DFT results

RPBE+D4 run on O at the coincidence interface of Rh(111) with two sheets of graphene, one solute atom per 0.81 nm², matched at 13:16 surface cells, rotated by 13.9°, graphene strained by -1.6% and -1.6% (remark: the same calculation in r2SCAN missed its lab check; an idealized interface, with no sites tried inside the graphene) finished: Rice-Wang change in the work of separation per solute atom (negative if embrittling) (solute on the Rh fracture surface) = -0.45 eV
PBEsol run on S substituting for Si at the coincidence interface of Si-terminated CoSi2(111) with Ta-terminated WC-type TaN(0001), one solute atom per 0.86 nm², matched at 7:12 surface cells, rotated by 10.9°, TaN strained by -2.2% and -2.2% (remark: the same calculation in r2SCAN missed its lab check; an idealized interface, with no sites tried inside the TaN; the conductor would break within itself first) finished: Rice-Wang change in the work of separation per solute atom (negative if embrittling) (solute on the TaN fracture surface) = -1.81 eV
RPBE run on Sn on an Al site at the Σ5 (310)[001] symmetric tilt grain boundary of θ-phase CuAl2, one solute per 0.91 nm² of boundary area (remark: not checked against measurements) finished: Rice-Wang change in the work of separation per solute atom (negative if embrittling) (solute left where the cleavage finds it) = -0.45 eV
r2SCAN run on F at the Σ5 symmetric tilt grain boundary on the (210) plane with [001] tilt axis in fcc Ir, one solute per 0.83 nm² of boundary area (remark: only its sign was checked against measurements; a lower, rearranged form isn't counted; the fracture surfaces are metastable) finished: Rice-Wang change in the work of separation per solute atom (negative if embrittling) (solute left where the cleavage finds it) = -2.49 eV, change in the work of separation per area (solute left where the cleavage finds it) = -0.48 J/m²